Simulation summary

Within r²SCAN+rVV10, the reaction (O)2Zr(C5H5)(NMe2)* + H2O → (O)2Zr(C5H5)(OH)* + HNMe2 (co-reactant's ligand exchange; following O-H* + ZrCp(NMe2)3 → O-Zr(C5H5)(NMe2)2* + HNMe2 and then O-H* + O-Zr(C5H5)(NMe2)2* → (O)2Zr(C5H5)(NMe2)* + HNMe2; the grafted Zr is bonded to two O of the surface) on amorphous SiO2 surface with 4.1 OH groups per square nanometer (1.45 nm² cell) (remark: one patch of a glass that a learned potential made; the reference surface relaxed to a lower form) is found to have a net Hirshfeld charge on the reacting N centre at the saddle point of -0.21 e, a net Hirshfeld charge on the reacting O centre at the saddle point of -0.30 e, a net Hirshfeld charge on the reacting H centre at the saddle point of 0.08 e, a highest occupied level of the slab relative to the vacuum level after the reaction and removal of any gaseous product of -6.37 eV and a lowest unoccupied energy level of the product slab with respect to vacuum, without any gaseous by-product of -1.40 eV.